r2SCAN+rVV10 predicts that C12H20CoN2O12 (space group C2/m, no. 12) (pressure: 0.5 GPa) (remark: doubtful: it relaxed to a cell whose proportions differ from the given one's by over 8%) has a lowest zone-center optical phonon frequency (negative if imaginary) of -313.5 1/cm.
LDA predicts that a sheet of TaS2 has a lowest zone-center optical phonon frequency (negative if imaginary) of 223.5 1/cm.
MACE-MPA-0 (machine-learned potential) predicts that BaNi2Si (space group Pmmn) has a lowest zone-center optical phonon frequency (negative if imaginary) of 42.52 1/cm.
PBEsol predicts that Au6In2Sn (space group C2/m, no. 12) has a lowest zone-center optical phonon frequency (negative if imaginary) of 14.44 1/cm.
PET-OMat-S (machine-learned potential) gives Mg4LaIn3 (space group P4/mmm, no. 123) a lowest zone-center optical phonon frequency (negative if imaginary) of 45.03 1/cm.
r2SCAN gives TaNi7 (space group P-6m2, no. 187) a lowest zone-center optical phonon frequency (negative if imaginary) of 106.6 1/cm.
MACE-MPA-0 (machine-learned potential) gives Pt2GeSi (space group Pmc2_1, no. 26) a lowest zone-center optical phonon frequency (negative if imaginary) of 16.70 1/cm.
PBEsol predicts that Hf4C2TeSe (space group P-6m2, no. 187) has a lowest zone-center optical phonon frequency (negative if imaginary) of 70.42 1/cm.
Stillinger-Weber (force field) predicts that Cd3Hg5S4Se4 (space group P3m1) has a lowest zone-center optical phonon frequency (negative if imaginary) of 21.39 1/cm.
PET-OMat-S (machine-learned potential) predicts that Sc4Y3Te (space group Cmmm) has a lowest zone-center optical phonon frequency (negative if imaginary) of -79.78 1/cm.
PET-MAD-S 1.6 (machine-learned potential) gives ScPd6In2 (space group P-62m) a lowest zone-center optical phonon frequency (negative if imaginary) of 42.97 1/cm.
PBEsol predicts that SrSi2-type BaSi2 (biaxial ε∥ = +0.75%, (001) plane) has a lowest zone-center optical phonon frequency (negative if imaginary) of 54.89 1/cm.
SevenNet-0 (machine-learned potential) predicts that LaInTeSe (space group R3m, no. 160) has a lowest zone-center optical phonon frequency (negative if imaginary) of 31.39 1/cm.
HSE06+D3(BJ) gives C14H8S6 (space group P21/c) (at 3 GPa) (remark: doubtful: the cell isn't fully relaxed) a lowest zone-center optical phonon frequency (negative if imaginary) of 20.70 1/cm.
PBEsol gives Cd2Zn2SeTe3 (space group P-4m2, no. 115) a lowest zone-center optical phonon frequency (negative if imaginary) of 27.45 1/cm, a photon energy at which the absorption coefficient reaches 10 μm⁻¹ of 2.030 eV, a reflectivity R(λ = 589 nm) of 31.88 %, a 589 nm refractive index of 3.501, an extinction coefficient k at 589 nm of 0.548 and a 193 nm refractive index of 1.431.
PBEsol predicts that Hf2BAs (space group Cmcm, no. 63) has a lowest zone-center optical phonon frequency (negative if imaginary) of 65.45 1/cm.